{"formula": "TiAl intermetallic", "sg": "P-6m2, No. 187", "xc": "PBE", "formation energy [eV atom⁻¹]": -0.25, "observed": "TiAl (L10 (γ), P4/mmm): formation enthalpy -75.3 kJ/mol (298 K)"}
{"formula": "HfS3 (hafnium sulfide)", "sg": "P21/m, No. 11", "case": "+4.5% biaxial strain in the (001) plane, other dimensions held", "xc": "LDA", "remark": "doubtful", "average electron effective mass [m0]": 0.69}
{"formula": "ordered InP0.25As0.75", "sg": "I-42m, No. 121", "xc": "GFN1-xTB (tight binding)", "polycrystalline shear modulus in the Voigt-Reuss-Hill approximation [GPa]": 16.24, "Hill Young's modulus EH [GPa]": 44.41, "max. Γ phonon freq. (computed cell) [1/cm]": 335.1, "energy relative to the P-4m2 ordering [meV/atom]": -3.719, "VRH Poisson's ratio": 0.367, "theoretical Vickers hardness (Hv, empirical model) [GPa]": 2.453}
{"formula": "SnSi6C", "sg": "Cm", "xc": "PET-OMat-S (machine-learned potential)", "formation energy [eV atom⁻¹]": 0.21}
{"formula": "ZnSe", "sg": "P4/nmm", "case": "-3% biaxial strain in the (001) plane", "xc": "PBE+D3(BJ)", "strain energy per atom [meV/atom]": 10.26, "average of the two in-plane principal stresses (tension taken as positive) [GPa]": -2.582}
{"formula": "Al1 As1 In1 P1", "sg": "R3m, No. 160", "case": "+3% biaxial strain in the (0001) plane, other dimensions held", "xc": "PBEsol+D3(BJ)", "strain energy per atom [meV/atom]": 21.35, "average of the two in-plane principal stresses (tension taken as positive) [GPa]": 4.605}
{"formula": "LiMnS2 (lithium manganese sulfide)", "sg": "C2/m, No. 12", "xc": "LDA", "remark": "not the ground state", "average DOS within approximately ±0.4 eV of the Fermi level [states/eV per atom]": 0.613, "largest on-site spin moment [μ_B]": 2.342}
{"formula": "ordered TiSi0.5Ge0.5", "sg": "Pmma, No. 51", "case": "+1% biaxial strain in the (010) plane", "xc": "r²SCAN", "average DOS within approximately ±0.2 eV of the Fermi level [states/eV per atom]": 0.392, "strain energy per atom [meV/atom]": 2.054, "average of the two in-plane principal stresses (tension taken as positive) [GPa]": 1.831}
{"formula": "ordered Zr0.5Ti0.5S2", "sg": "P2/c, No. 13", "xc": "r²SCAN", "volume per atom [Å³ per atom]": 22.1}
{"formula": "InGaAl2O6", "sg": "R3", "case": "+0.8% biaxial strain in the (0001) plane", "xc": "PBE", "remark": "doubtful", "hole effective mass mh* harmonically averaged over directions [m0]": 3.772}
{"formula": "Pd2CoNiO4", "sg": "C2/m", "xc": "PBE", "formation energy [eV atom⁻¹]": -0.77}
{"formula": "α-Zn3P2", "case": "-1% biaxial strain in the (100) plane", "xc": "PBEsol", "calculated VBM–CBM gap [eV]": 0.18, "observed": "unstrained Zn3P2 (tetragonal, P42/nmc): band gap 1.5 eV (direct)"}
{"formula": "C1 O1 S1 Si2", "sg": "Cc, No. 9", "case": "-1.6% uniaxial strain along [010]", "xc": "PBEsol", "remark": "doubtful", "average electron effective mass [m0]": 0.62}
{"formula": "Hf4ZrSe9Te", "sg": "P3m1", "xc": "vdW-DF-cx", "average DOS within approximately ±0.4 eV of the Fermi level [states/eV per atom]": 0.128}
{"formula": "Co1 Ge1 Ni1 Si1", "sg": "P21/m, No. 11", "case": "+1.5% uniaxial strain along [001]", "xc": "PBE", "unit-cell parameter a [Å]": 5.241, "unit-cell parameter b [Å]": 3.267, "length of lattice vector c [Å]": 6.012, "density ρ [g cm⁻³]": 7.045, "avg. NN distance rNN [Å]": 2.310, "shortest Si–neighbor distance in the first coordination shell [Å]": 2.263}
{"formula": "ordered GaAs0.25Sb0.75", "sg": "R3m, No. 160", "case": "+4.5% biaxial strain in the (0001) plane", "xc": "MACE-MPA-0+D3(BJ) (machine-learned potential)", "volume per atom [Å³ per atom]": 29.1}